At the rev-vdW-DF2 level, the (11-20) surface of AlAuTi (P-6m2) (t_film = 6.5 Å) shows a work function of 4.80 eV. At the r2SCAN+SOC level, the (100) surface of Ti3GaN (P4/mbm) (11.3 Å film) shows a work function of 2.69 eV. According to DFT (PBEsol), the (001) surface of Mg2PtSr (Cmcm) (t_film = 12.2 Å) has a work function of 3.31 eV. At the HISS level, the (110) surface of Au2Cu8Ge (C2/m) (t_film = 9.6 Å) shows a work function of 4.42 eV. At the rev-vdW-DF2 level, the (010) surface of In2IrLa (Cmcm) (t_film = 5.1 Å) shows a work function of 3.13 eV. According to r2SCAN meta-GGA, the (101) surface of Rh3Si (I4/mcm) (8.6 Å film) has a work function of 4.87 eV. At the r2SCAN meta-GGA level, the (11-20) surface of CuS2 (R-3m) (t_film = 12.7 Å) shows a work function of 5.18 eV. At the HSE06 hybrid DFT level, the (100) surface of AuNi2Zr2 (P4/mbm) (t_film = 10.4 Å) shows a work function of 3.50 eV.